{"formula": "SrCu2", "sg": "#191", "xc": "r2SCAN", "lowest optical phonon at the zone centre (negative if imaginary) [cm⁻¹]": 115.3}
{"formula": "RaMgPH", "sg": "P3m1", "case": "+1% biaxial strain in the (0001) plane, other dimensions held", "xc": "r2SCAN+D3(BJ)", "computed band gap [eV]": 2.36}
{"formula": "ZrAg2In", "sg": "P2/m", "xc": "r2SCAN", "remark": "doubtful", "formation energy [eV/atom]": -0.12}
{"formula": "ordered In1.5Al0.5AsBi", "sg": "#156", "xc": "HSE06", "volume [Å³/atom]": 31.6}
{"formula": "Zr2Co", "sg": "I4/mcm", "xc": "r2SCAN", "lowest optical phonon at the zone centre (negative if imaginary) [cm⁻¹]": 86.07}
{"formula": "ZrTa5Al3C3", "sg": "Cm", "xc": "PET-MAD-S 1.6 (machine-learned potential)", "transverse speed of sound in a polycrystal [km/s]": 3.072, "elastic Debye temperature [K]": 413.3}
{"formula": "TiNbP2", "sg": "P-3m1", "xc": "SOGGA", "remark": "without LO-TO splitting", "highest zone-center phonon [cm-1]": 400}
{"formula": "Ba2CrTaSO5", "sg": "#107", "xc": "OFR2", "remark": "not the ground state", "largest spin moment on one atom [μB]": 2.740}
{"formula": "NaLuO2", "sg": "#194", "case": "at 6 GPa", "xc": "r2SCAN", "change in volume [%]": -5.438}
{"formula": "Lu3InS6", "sg": "#146", "case": "at the lattice parameters of Y3InS6", "xc": "PBEsol", "remark": "without LO-TO splitting", "highest zone-center phonon [cm-1]": 309}
{"formula": "Ca6HfS8", "sg": "#225", "xc": "PET-OMat-S (machine-learned potential)", "volume [Å³/atom]": 24.3}
{"formula": "MgCu2SiSeTe3", "sg": "#8", "xc": "HSE06", "mean distance from the Se site to its 4 nearest neighbours [Å]": 2.463}